compound, system, theory, remark, result
amorphous HfO2 surface with an OH density of 6.7 nm⁻², "bis(cyclopentadienyl)dimethylhafnium adsorbed on a full inhibitor layer of butanethiol (bound by BuSH + OH* → C4H9S* + H2O; 3.3 per nm²), less one molecule per cell,, slab cell with a surface area of 1.19 nm²", rev-vdW-DF2//r2SCAN+rVV10, not checked against measurements; one patch of a glass that a learned potential made, molecular adsorption energy (negative if bound) -0.74 eV
amorphous InGaZnO4 with a low mass density of 5.53 g cm⁻³, "Zn atom (bonded to 4 O; 3.49 Å from the defect) at an O vacancy holding one H (charge +1; as H on metal; the missing O was bonded to 2 In, 1 Ga and 1 Zn; nearest metals Ga at 1.7 Å, Zn at 2.0 Å, In at 2.6 Å, In at 2.9 Å and Ga at 3.2 Å)", LAK on r2SCAN geometries, such values missed their lab check; a learned potential made the glass, quadrupole coupling C_Q of ⁶⁷Zn 22.6 MHz
Nb(NMe2)5 adsorbed on α-cristobalite SiO2(101) with 4.9 single silanols per nm², "coverage 0.61 × 10¹⁴ cm⁻², molecular state", r2SCAN+rVV10, -, "shortest hydrogen bond (O-H···N, from the surface's H to the acceptor) 1.78 Å; largest change in Nb-N bond length on adsorption 0.090 Å; largest change in C-N bond length on adsorption 0.022 Å"
(0001) face of ruthenium with 25% of its hcp hollows filled by oxygen in a 2×2 superstructure, "C atom (bonded to 3 H and C) of intact adsorbed Si(nPr)Cl3, adsorbed at an areal density of 0.99/nm²", PBEsol ΔSCF on r2SCAN+rVV10 geometries, "its lab check passed, but had no case like this; at best metastable, as a reacted form is lower", "core-level C 1s binding energy (from the Fermi level, calibrated to one measured line) 284.13 eV"
the aqueous cleavage of the Si-N bond of Si(OH)3-N(CH3)2 (a cluster model of SiCN) by OH⁻, "3 further explicit waters, etchant at 1 mol/L, associative path", LC-ωPBE-D3(BJ)/SMD//B3LYP-D4, this method missed its lab check; the change with temperature is unreliable; ωB97M-V's Si-N barriers are far below those from measured etch rates, "log10 of the Eyring rate per bond in s⁻¹ (80 °C, 1 mol/L of etchant) 4.1"
gaseous GeMe3(NEtMe), name: (ethylmethylamino)trimethylgermane, ωB97M-V//ωB97X-D3(BJ), -, N 2p share of the orbital emptied by vertical ionization 70 %; C 2p share of the orbital emptied by vertical ionization 14 %; H 1s share of the orbital emptied by vertical ionization 12 %; root-mean-square radius of the orbital emptied by vertical ionization 1.7 Å
decomposition step of surface-bound cyclic CCCH2CHCHCHCHCH2 to cyclic CCCH2CHCHCHCHCH plus adsorbed H on Al/Ir-terminated IrAl(110), -, harmonic transition-state theory on optB88-vdW//rev-vdW-DF2, the same calculation in rev-vdW-DF2 missed its lab check on barriers, "log10 of the forward rate constant in s⁻¹ (200 °C) -2.9; log10 of the forward rate constant in s⁻¹ (300 °C) 0.0; log10 of the forward rate constant in s⁻¹ (400 °C) 2.1; log10 of the backward rate constant in s⁻¹ (300 °C, per site at unit coverages) -0.7"
"dissociative electron ionisation of an isolated SbClBr2 molecule giving neutral SbBr2, Cl⁺ and 2 outgoing electrons", -, ωB97M-V//ωB97X-D3(BJ), not checked against measurements, thermochemical threshold energy at 0 K 16.26 eV
the reaction N2* → 2 N* on Mo(110) precovered with 12.5 NH per nm², 1.12 nm² cell, harmonic transition-state theory on RPBE//rev-vdW-DF2, "the layer rearranges into a higher form than its reference, and a lower one may exist", "log10 of the forward rate constant in s⁻¹ (200 °C) -4.7; log10 of the forward rate constant in s⁻¹ (300 °C) -1.8; log10 of the forward rate constant in s⁻¹ (400 °C) 0.3; log10 of the backward rate constant in s⁻¹ (300 °C, per site at unit coverages) -10.4; log10 of the reaction probability per collision from the gas (300 °C, if the layer doesn't block it) -17.9"
"(Y, P)-codoped t-Hf0.5Zr0.5O2 (P42/nmc) with dopants on 9.38% and 9.38% of cation sites, respectively", "unstressed, disorder represented by a single Hf13Zr13Y3P3O64 quasirandom cell", DFT-PBEsol, "not checked against measurements; the tetragonal cell is distorted, and is tetragonal only on average", shortest edge of the pseudocubic cell 5.075 Å; middle edge of the pseudocubic cell 5.121 Å; longest edge of the pseudocubic cell 5.174 Å
N at the Ir(111)/TaN(0001) coincidence interface with Ta-terminated WC-type TaN, "most favorable segregation site, 1 solute per 1.02 nm², supercell with 16:13 surface cells, rotation angle 13.9°, in-plane strains in TaN of 2.7% and 2.7%", DFT (r2SCAN), "an idealized interface, with no sites tried inside the TaN", shortest N-Ta distance from the solute 2.05 Å; shortest N-Ir distance from the solute 2.37 Å; shortest N-N distance from the solute 2.81 Å; Bader charge of the N solute -1.40 e; Voronoi volume of the N solute 11.0 Å³
otherwise H-covered Ge(110), "band of the Ge-H stretch of GeH bonded to three Ge (2 modes per cell) at the reacting site before the step H2S(g) → SH* + H* (at two bonded surface atoms (bare Ge and bare Ge)), 1.4 nm² cell", rev-vdW-DF2, -, mean length of the stretching bonds 1.563 Å